{"compound": "β-silicon carbide", "system": "B substitutional on C, 3C polytype, charge 0, spin 1/2, about C1 symmetry, nucleus: C with 4 Si at 1.88 to 1.90 Å, 3.12 Å from the atom with the most spin", "method": "DD-PBE0 on HSE06 geometries", "isotropic ¹³C hyperfine coupling a [MHz]": 10.9, "axial ¹³C hyperfine coupling b (A∥ = a + 2b) [MHz]": 6.48, "net spin on the atom (in its Voronoi cell) [electrons]": 0.059}